Simulation summary

PbFCl-type SrIF by r2SCAN+rVV10 → electron mass (in the ab plane) 0.58 m_e, electron mass (along c) 0.69 m_e
TiFe5Al4 (P4/mmm) by r²SCAN → plasma frequency 2.77 eV, rms Fermi velocity 2.72 ×10⁵ m/s, resistivity times mean free path 18.7 ×10⁻¹⁶ Ω m², lowest plasma frequency 1.27 eV, highest plasma frequency 3.27 eV, resistivity times mean free path along best axis 13.6 ×10⁻¹⁶ Ω m²
LaB3O6 (P21/c) by r²SCAN → shear modulus 112 GPa, Young's modulus 279 GPa, Poisson ratio 0.25, density 4.88 g/cm³, hydrostatic bulk modulus 183 GPa, universal anisotropy index 0.23 [experimental value: LaB3O6 (C2/c): density 4.219 g/cm³ (single crystal, calculated from X-ray cell)]
cubic rubidium platinum iodide (Rb2PtI6) (Fm-3m) by r2SCAN+rVV10 → mean electron effective mass 0.34 electron masses
CaLaGa2 (Amm2) by r²SCAN → elastic constant (C11) 91.1 GPa, elastic constant (C12) 25.1 GPa, elastic constant (C13) 32.1 GPa, elastic constant (C22) 83.0 GPa, elastic constant (C23) 35.9 GPa, elastic constant (C33) 66.4 GPa
C49H26 (P1) by r2SCAN+rVV10 → formation energy 0.2 eV per atom
tetragonal intermetallic La2Ag3AuZn4 (P-4m2) by r²SCAN → reflectance (450 nm) 63 %, reflectance (550 nm) 69 %, reflectance (633 nm) 66 %, reflectance (650 nm) 67 %
rhombohedral PuCdPN (R-3m) by r²SCAN → quadrupole coupling size (N) 1.39 MHz, highest NQR line (N) 1.04 MHz
tetragonal intermetallic Sc5CoZn4 (P4/mmm) by r²SCAN → bulk modulus 85 GPa
tetragonal intermetallic Sr2Zn3InSn4 (P-4m2) by r²SCAN → colour CIELAB (L*) 80, colour CIELAB (a*) 1, colour CIELAB (b*) -3, colour CIELAB (C*) 3
tetragonal intermetallic Zr2Pd2In (P4/mbm) by r²SCAN → bulk modulus 139 GPa
tetragonal lanthanum zinc aluminum silicide (La2Zn4AlSi3) (P-4m2) by r²SCAN → electrons per atom (filled shells, Al 3p) 2.5, band centre from the Fermi level (filled shells, Al 3p) -3.62 eV, electrons per atom (filled shells, Si 3p) 3.5, band centre from the Fermi level (filled shells, Si 3p) -3.55 eV